Computed values

MnP-type ZrTe | GGA-PBEsol | density of states within about 0.2 eV of the Fermi level 0.407 states/eV per atom
tetragonal AuAlSe2 (I-42d) | HSE | volume 24.2 Å³/atom
rhombohedral BaLa3 (R-3m) | MS-B86bl (remark: doubtful: it includes the strain energy of another functional's geometry) | formation energy 0.11 eV/atom
monoclinic In5Sn6(110) surface (C2/m), 5.4 Å thick film | DFT-LDA | density of states within about 0.2 eV of the Fermi level 0.510 states/eV per atom
monoclinic MnCoPtNi6 (Cm) | r²SCAN | net magnetic moment 1.12 μB/atom
Sc2CF2 (R-3m), sheet, 3 layers | HSE12 | electron affinity 3.31 eV
WMo4S4Se6 (Cm), sheet, 1 layer | HSE12 (remark: doubtful) | electron affinity 3.99 eV
monoclinic ordered InGaS1.5Se1.5 (C2), neutral indium antisite on the gallium site (In_{Ga}), simulation box of 30 atoms | r²SCAN | mean outward shift of the defect site's first shell of neighbours 0.098 Å | largest shift of a host atom 0.138 Å
tetragonal MnAu5Cu (P4/mmm), neutral vacancy on the copper sublattice (V_{Cu}), simulation box of 28 atoms | GGA-PBEsol | density of states within about 0.4 eV of the Fermi level 0.314 states/eV per atom | spin polarisation near the Fermi level -16.03 % | net spin moment of the cell 18.68 μB | largest spin moment on one atom 4.239 μB
triclinic SrSbVO5 (P-1) | MS1 (remark: doubtful: it includes the strain energy of another functional's geometry) | formation energy -2.42 eV/atom
monoclinic CdSbSe2I (C2/m) | HSE | calculated band gap 1.75 eV
orthorhombic BaSi2 | GW (G₀W₀@r²SCAN) | calculated widest gap near the Fermi level 1.453 eV | calculated gap between filled and empty levels 1.453 eV; vs observed: band gap 1.3 eV (orthorhombic, BaSi2 type, 300 K, indirect; one of two listed values)